Calculated properties

* HfTiO4 (hafnium titanate) in C2/m: DFT-r2SCAN crystallographic density D_x 6.28 g/cm3, formation energy ΔE_cp relative to the most competing phases 55 meV/atom, energy of cohesion 7.24 eV/atom [measured: HfTiO4 (Pbcn): density 7.21 g/cm³]
* RbH2AsO4 in Fdd2: DFT-r2SCAN crystallographic density D_x 3.28 g/cm3, formation energy ΔE_cp relative to the most competing phases -35 meV/atom, energy of cohesion 3.92 eV/atom [measured: RbH2AsO4 (I-42d): density 3.28 g/cm³ (single crystal)]
* Ir2Sn in Pnma: DFT-PBE crystallographic density D_x 16.94 g/cm3, formation energy ΔE_cp relative to the most competing phases 192 meV/atom, energy of cohesion 5.89 eV/atom, Fermi-level density of states 0.54 per eV per atom
* Zr6InPb in Fm-3m: DFT-r2SCAN crystallographic density D_x 8.02 g/cm3, formation energy ΔE_cp relative to the most competing phases 15 meV/atom, energy of cohesion 5.18 eV/atom, Fermi-level density of states 0.70 per eV per atom
* ThGeSi in Cmcm: DFT-PBE crystallographic density D_x 8.03 g/cm3, formation energy ΔE_cp relative to the most competing phases 35 meV/atom, energy of cohesion 5.45 eV/atom, Fermi-level density of states 0.36 per eV per atom
* RbLaS2 in P-3m1: DFT-r2SCAN crystallographic density D_x 3.83 g/cm3, formation energy ΔE_cp relative to the most competing phases 53 meV/atom, energy of cohesion 4.78 eV/atom
* HgCd3 in R-3m: DFT-r2SCAN crystallographic density D_x 9.82 g/cm3, energy of cohesion 0.89 eV/atom, Fermi-level density of states 0.33 per eV per atom
* Li14Si5 in R3m: DFT-PBE crystallographic density D_x 1.45 g/cm3, formation energy ΔE_cp relative to the most competing phases 9 meV/atom, energy of cohesion 2.64 eV/atom, Fermi-level density of states 0.14 per eV per atom
* Rb3LuF6 in Fm-3m: DFT-r2SCAN crystallographic density D_x 4.25 g/cm3, energy of cohesion 4.68 eV/atom
* CrBO3 in Pnma: r²SCAN+U crystallographic density D_x 4.11 g/cm3, formation energy ΔE_cp relative to the most competing phases 53 meV/atom
* CdNiCo3O8 in R-3m: r²SCAN+U crystallographic density D_x 5.17 g/cm3, formation energy ΔE_cp relative to the most competing phases 87 meV/atom
* NaNiZr2F11 in C2/m: r²SCAN+U crystallographic density D_x 3.72 g/cm3, formation energy ΔE_cp relative to the most competing phases 8 meV/atom
* GaSbO4 (gallium antimonate) in Cmmm: DFT-r2SCAN crystallographic density D_x 6.57 g/cm3, formation energy ΔE_cp relative to the most competing phases -99 meV/atom, energy of cohesion 4.59 eV/atom [measured: GaSbO4 (tetragonal, P42/mnm): density 6.54 g/cm³ (powder, experimental density)]
* Rb2ThSi3O9 in P63/m: DFT-r2SCAN crystallographic density D_x 4.25 g/cm3, formation energy ΔE_cp relative to the most competing phases -31 meV/atom, energy of cohesion 6.25 eV/atom
* VFe3 in Immm: DFT-r2SCAN crystallographic density D_x 7.54 g/cm3, formation energy ΔE_cp relative to the most competing phases -9 meV/atom, energy of cohesion 4.78 eV/atom, Fermi-level density of states 0.39 per eV per atom
* YbAuIn in P-62m: DFT-r2SCAN crystallographic density D_x 11.66 g/cm3, formation energy ΔE_cp relative to the most competing phases -43 meV/atom, energy of cohesion 3.42 eV/atom, Fermi-level density of states 0.95 per eV per atom
* Cs2LiAsO4 in Cmc21: DFT-r2SCAN crystallographic density D_x 4.55 g/cm3, formation energy ΔE_cp relative to the most competing phases -10 meV/atom, energy of cohesion 4.09 eV/atom
* MgInGaO4 in R3m: DFT-r2SCAN crystallographic density D_x 5.58 g/cm3, formation energy ΔE_cp relative to the most competing phases 27 meV/atom, energy of cohesion 4.87 eV/atom
* LiY2AlSi2 in P-62m: DFT-r2SCAN crystallographic density D_x 3.73 g/cm3, formation energy ΔE_cp relative to the most competing phases 86 meV/atom, energy of cohesion 4.38 eV/atom, Fermi-level density of states 0.44 per eV per atom
* CsTmO2 in P63/mmc: DFT-r2SCAN crystallographic density D_x 7.80 g/cm3, formation energy ΔE_cp relative to the most competing phases -11 meV/atom
* AuInSn in F-43m: DFT-r2SCAN crystallographic density D_x 9.77 g/cm3, formation energy ΔE_cp relative to the most competing phases 10 meV/atom, energy of cohesion 3.22 eV/atom, Fermi-level density of states 0.31 per eV per atom
* MnPtBe2 in Fm-3m: DFT-r2SCAN crystallographic density D_x 10.08 g/cm3, energy of cohesion 4.70 eV/atom, Fermi-level density of states 0.27 per eV per atom
* SrCu2Sn2 in P4/nmm: DFT-r2SCAN crystallographic density D_x 6.80 g/cm3, formation energy ΔE_cp relative to the most competing phases 22 meV/atom, energy of cohesion 3.57 eV/atom, Fermi-level density of states 0.39 per eV per atom
* Fe2O3 in P63/mmc: r²SCAN+U crystallographic density D_x 4.95 g/cm3, formation energy ΔE_cp relative to the most competing phases 103 meV/atom [measured: Fe2O3 (hematite, R-3c): density 5.25 g/cm³]